{"compound": "gas-phase dissociation SiMe(OH)3 → SiMe(OH)2 + OH", "method": "B2GP-PLYP-D3(BJ)//ωB97X-D3(BJ)", "remark": "not checked against measurements", "bond dissociation energy at 0 K [eV]": 5.76}
{"compound": "N_O in a-InGaZnO4 (cooling rate 270 K/ps)", "system": "O site with d(O–Zn) = 1.93 Å and d(O–In) = 2.06, 2.13 Å in the defect-free cell", "method": "HISS", "remark": "a learned potential made the glass; not checked against measurements, and a related check on crystals missed; one site in one model", "reaction energy of filling the O vacancy (negative if favourable) (from ½N2, charge 0 when empty and -1 when filled, Fermi level at the conduction band minimum) [eV]": 1.04, "reaction energy of filling the O vacancy (negative if favourable) (from ½N2, charge +2 when empty and -1 when filled, Fermi level at the conduction band minimum) [eV]": 0.67}
{"compound": "bare W(110)", "system": "reaction Mo(PhEt)2 → C16H19Mo* + H* (by C-H scission; Mo(PhEt)2 = bis(ethylbenzene)molybdenum) at a full inhibitor layer of pyridine (bound by pyridine → C5H4N* + ½ H2; 4.7 per nm²), less one molecule per cell,, 1.48 nm² cell", "method": "r2SCAN+rVV10", "remark": "not checked against measurements; a spectator ligand has slipped on or left its metal; a structure isn't fully relaxed; other bonds change too; the inhibitors move aside, over an unknown barrier", "transition-state energy (relative to the separated reactants) [eV]": -0.17, "shift of the transition-state energy by the inhibitor (inhibited less uninhibited surface, each at its best site) [eV]": 3.73, "reaction energy (from the separated reactants to the adsorbed products) [eV]": -1.08}
{"compound": "amorphous indium gallium oxide (In:Ga = 2:1 in atomic ratio) with interstitial hydrogen", "system": "simulation cell of 180 atoms, sample ID 3, Fermi level at the conduction band bottom, energies vs. ½H2", "method": "DD-PBE0", "remark": "a learned potential made the glass; the activation energy is too high, to judge by measurements", "lowest formation energy plus long-range migration barrier (charge +1) [eV]": 0.43}